DFT results

Calculations on the reaction MoCl5 → MoCl4* + Cl* at a full inhibitor layer of trimethoxy(propyl)silane (bound by Si(nPr)(OMe)3 → SiC5H13O2* + CH2O* + ½ H2; 2.0 per nm²), less one molecule per cell, on clean Mo(110) (1.54 nm² supercell, gas pressure 10 Pa) with transition-state theory on rev-vdW-DF2//r²SCAN+rVV10 (remark: not checked against measurements; its electronic state is in doubt; the product can fall back, so it assumes a further step that takes 1 s; with estimated vibrations) yield a log10 of the net rate per site in s⁻¹ at 250 °C, ignoring competing reactions of -1.4, a log10 of the net rate per site in s⁻¹ at 400 °C, ignoring competing reactions of -1.1 and a log10 of the net rate per site in s⁻¹ at 550 °C, ignoring competing reactions of -0.9. Calculations on the reaction MoO2Cl2 → MoO2Cl* + Cl* at a full inhibitor layer of ethanol (bound by EtOH + OH* → C2H5O* + H2O; 5.9 per nm²) on amorphous HfO2 surface with an OH density of 6.7 nm⁻² (1.19 nm² supercell, gas pressure 10 Pa) with transition-state theory on optB88-vdW//r²SCAN+rVV10 (remark: not checked against measurements; one patch of a glass that a learned potential made; the product can fall back, so it assumes a further step that takes 1 s; with estimated vibrations) yield a log10 of the net rate per site in s⁻¹ at 250 °C, ignoring competing reactions of -19.1, a log10 of the net rate per site in s⁻¹ at 400 °C, ignoring competing reactions of -17.9 and a log10 of the net rate per site in s⁻¹ at 550 °C, ignoring competing reactions of -17.1. Calculations on the reaction [C4H9S]* + Si2Cl6 → Cl* + [C4H9S]Si(SiCl3)Cl2 at a full inhibitor layer of butanethiol (bound by BuSH → C4H9S* + ½ H2; 6.1 per nm²), less one molecule per cell, on clean Cu(111) (1.48 nm² supercell, gas pressure 10 Pa) with transition-state theory on optB88-vdW//r²SCAN+rVV10 (remark: not checked against measurements; with estimated vibrations) yield a log10 of the net rate per site in s⁻¹ at 250 °C, ignoring competing reactions of -13.9, a log10 of the net rate per site in s⁻¹ at 400 °C, ignoring competing reactions of -10.8 and a log10 of the net rate per site in s⁻¹ at 550 °C, ignoring competing reactions of -8.8. With transition-state theory on optB88-vdW//r²SCAN+rVV10, we obtain for the reaction Hf(MeCp)2Me(OMe) → C14H19HfO* + H* (by C-H scission; Hf(MeCp)2Me(OMe) = methoxo(methyl)bis(methylcyclopentadienyl)hafnium) at a full inhibitor layer of butanal (bound by butanal → C4H7O* + ½ H2; 3.8 per nm²), less one molecule per cell, on clean Ru(0001) (1.57 nm² supercell, gas pressure 10 Pa) (remark: not checked against measurements; assumes that the H is carried off; with estimated vibrations) a log10 of the net rate per site in s⁻¹ at 150 °C, ignoring competing reactions of -1.2, a log10 of the net rate per site in s⁻¹ at 250 °C, ignoring competing reactions of -1.8 and a log10 of the net rate per site in s⁻¹ at 350 °C, ignoring competing reactions of -2.2. Calculations on the reaction OH* + BuNH2 → C4H10N* + H2O (BuNH2 = butylamine) on amorphous SiO2 with 4.1 OH per nm² (1.45 nm² cell, gas at 10 Pa) with transition-state theory on ωB97M-V//r²SCAN+rVV10 (remark: r2SCAN+rVV10 missed its lab check on sticking probabilities; a lower path may exist; one patch of a glass that a learned potential made; the slab has a lower form) yield a log10 of the net rate per site in s⁻¹ at 150 °C, ignoring competing reactions of -7.5, a log10 of the net rate per site in s⁻¹ at 250 °C, ignoring competing reactions of -6.0, a log10 of the net rate per site in s⁻¹ at 350 °C, ignoring competing reactions of -5.3 and a log10 of the net rate per site in s⁻¹ at 450 °C, ignoring competing reactions of -4.8. With transition-state theory on ωB97M-V//r²SCAN+rVV10, we obtain for the reaction SiMe3(NMe2) → SiMe3* + NMe2* (SiMe3(NMe2) = (dimethylamino)trimethylsilane) on a-Al2O3 surface covered with fluorine at 7.2 atoms/nm² (1.11 nm² supercell, gas pressure 10 Pa) (remark: r2SCAN+rVV10 missed its lab check on sticking probabilities; a product has no bond to the surface, and might desorb; one patch of a glass that a learned potential made; the product can fall back, so it assumes a further step that takes 1 s; the slab has a lower form; with estimated vibrations) a log10 of the net rate per site in s⁻¹ at 150 °C, ignoring competing reactions of -11.9, a log10 of the net rate per site in s⁻¹ at 250 °C, ignoring competing reactions of -9.2, a log10 of the net rate per site in s⁻¹ at 350 °C, ignoring competing reactions of -8.4 and a log10 of the net rate per site in s⁻¹ at 450 °C, ignoring competing reactions of -9.2. With transition-state theory on optB88-vdW//r²SCAN+rVV10, we obtain for the reaction O-H* + Ru(EtCp)2 → O-Ru(EtCp)* + EtCpH (Ru(EtCp)2 = bis(ethylcyclopentadienyl)ruthenium) at a full inhibitor layer of butylphosphonic acid (bound by BuPO3H2 + OH* → PC4H10O3* + H2O; 4.5 per nm²) on hydroxylated m-ZrO2(-111) with 4.5 × 10¹⁴ bridging OH/cm² (1.33 nm² supercell, gas pressure 10 Pa) (remark: not checked against measurements; from a constrained structure, not a true saddle; the final products' energy is unknown; the reference layer relaxed to a lower form; with estimated vibrations) a log10 of the net rate per site in s⁻¹ at 150 °C, ignoring competing reactions of -107.8, a log10 of the net rate per site in s⁻¹ at 250 °C, ignoring competing reactions of -87.6 and a log10 of the net rate per site in s⁻¹ at 350 °C, ignoring competing reactions of -73.8. With transition-state theory on optB88-vdW//r²SCAN+rVV10, we obtain for the reaction Ru(PhEt)(Et-chd) → Ru(PhEt)* + Et-chd* (Ru(PhEt)(Et-chd) = (1-ethyl-1,4-cyclohexadiene)(ethylbenzene)ruthenium) at a full inhibitor layer of pyridine (bound by pyridine → C5H4N* + ½ H2; 4.5 per nm²) on bare TiN(100) (1.78 nm² cell, gas at 10 Pa) (remark: not checked against measurements; a structure isn't fully relaxed; a surface atom is drawn up, over an unknown barrier; from a constrained structure, not a true saddle; its electronic state is in doubt; the final products' energy is unknown; with estimated vibrations) a log10 of the net rate per site in s⁻¹ at 150 °C, ignoring competing reactions of -75.3, a log10 of the net rate per site in s⁻¹ at 250 °C, ignoring competing reactions of -61.2 and a log10 of the net rate per site in s⁻¹ at 350 °C, ignoring competing reactions of -51.5. With transition-state theory on HSE06-D3(BJ)//r²SCAN+rVV10, we obtain for the reaction Mo(CO)6 → Mo(CO)5* + CO on silicon (100) surface, 2×1 dimer reconstruction, with one hydrogen atom on each dimer atom (1.18 nm² supercell, gas pressure 10 Pa) (remark: r2SCAN+rVV10 missed its lab check on sticking probabilities) a log10 of the net rate per site in s⁻¹ at 150 °C, ignoring competing reactions of -10.0, a log10 of the net rate per site in s⁻¹ at 250 °C, ignoring competing reactions of -7.9, a log10 of the net rate per site in s⁻¹ at 350 °C, ignoring competing reactions of -6.5 and a log10 of the net rate per site in s⁻¹ at 450 °C, ignoring competing reactions of -5.4. With transition-state theory on HSE06-D3(BJ)//r²SCAN+rVV10, we obtain for the reaction Mo(C6H6)2 → Mo(C6H6)* + C6H6 on Cu2O(100) with 5.6 bridging OH/nm² (model of native copper oxide) (1.43 nm² supercell, gas pressure 10 Pa) (remark: r2SCAN+rVV10 missed its lab check on sticking probabilities; a higher saddle may lie on the way; a lower path may exist; a structure isn't fully relaxed; an unconfirmed saddle; its electronic state is in doubt; with estimated vibrations) a log10 of the net rate per site in s⁻¹ at 150 °C, ignoring competing reactions of -8.8, a log10 of the net rate per site in s⁻¹ at 250 °C, ignoring competing reactions of -6.9, a log10 of the net rate per site in s⁻¹ at 350 °C, ignoring competing reactions of -5.7 and a log10 of the net rate per site in s⁻¹ at 450 °C, ignoring competing reactions of -4.7. Calculations on the reaction O-H* + Mo(cht)(CO)3 → O-Mo(CO)3(cht·H)* (Mo(cht)(CO)3 = tricarbonyl(cycloheptatriene)molybdenum) on β-Si3N4(0001) with 6.0 OH and 6.0 NH per nm² (1.50 nm² cell, gas at 10 Pa) with transition-state theory on HSE06-D3(BJ)//r²SCAN+rVV10 (remark: r2SCAN+rVV10 missed its lab check on sticking probabilities; the product can fall back, so it assumes a further step that takes 1 s; the slab has a lower form; with estimated vibrations) yield a log10 of the net rate per site in s⁻¹ at 150 °C, ignoring competing reactions of -9.3, a log10 of the net rate per site in s⁻¹ at 250 °C, ignoring competing reactions of -10.4, a log10 of the net rate per site in s⁻¹ at 350 °C, ignoring competing reactions of -11.2 and a log10 of the net rate per site in s⁻¹ at 450 °C, ignoring competing reactions of -11.8. Calculations on the reaction [C2H5O]* + Ru(EtCp)2 → EtCp* + [C2H5O]Ru(EtCp) (Ru(EtCp)2 = bis(ethylcyclopentadienyl)ruthenium) at a full inhibitor layer of ethanol (bound by EtOH + OH* → C2H5O* + H2O; 4.7 per nm²) on amorphous Ta2O5 surface with an OH density of 4.7 nm⁻² (1.27 nm² supercell, gas pressure 10 Pa) with transition-state theory on r²SCAN+rVV10 (remark: not checked against measurements; from a constrained structure, not a true saddle; one patch of a glass that a learned potential made; the products lie above the transition state; the separated products may be too high; the slab has a lower form; with estimated vibrations) yield a log10 of the net rate per site in s⁻¹ at 150 °C, ignoring competing reactions of -28.0, a log10 of the net rate per site in s⁻¹ at 250 °C, ignoring competing reactions of -23.0 and a log10 of the net rate per site in s⁻¹ at 350 °C, ignoring competing reactions of -19.6. With transition-state theory on optB88-vdW//r²SCAN+rVV10, we obtain for the reaction [C6H6N]* + MoO2Cl2 → Cl* + [C6H6N]MoO2Cl at a full inhibitor layer of aniline (bound by aniline + OH* → C6H6N* + H2O; 4.3 per nm²) on amorphous InGaZnO4 surface with an OH density of 6.9 nm⁻² (1.16 nm² supercell, gas pressure 10 Pa) (remark: not checked against measurements; from a constrained structure, not a true saddle; one patch of a glass that a learned potential made; the slab has a lower form; with estimated vibrations) a log10 of the net rate per site in s⁻¹ at 250 °C, ignoring competing reactions of -1.5, a log10 of the net rate per site in s⁻¹ at 400 °C, ignoring competing reactions of -1.2 and a log10 of the net rate per site in s⁻¹ at 550 °C, ignoring competing reactions of -0.9. Calculations on the reaction [C2H3O2]* + Hf(NMe2)4 → NMe2* + [C2H3O2]Hf(NMe2)3* (Hf(NMe2)4 = tetrakis(dimethylamido)hafnium) at a full inhibitor layer of acetic acid (bound by AcOH → C2H3O2* + ½ H2; 7.4 per nm²), less one molecule per cell, on clean W(110) (1.48 nm² supercell, gas pressure 10 Pa) with transition-state theory on rev-vdW-DF2//r²SCAN+rVV10 (remark: not checked against measurements; from a constrained structure, not a true saddle; the final products' energy is unknown; with estimated vibrations) yield a log10 of the net rate per site in s⁻¹ at 150 °C, ignoring competing reactions of -65.4, a log10 of the net rate per site in s⁻¹ at 250 °C, ignoring competing reactions of -54.2 and a log10 of the net rate per site in s⁻¹ at 350 °C, ignoring competing reactions of -46.5.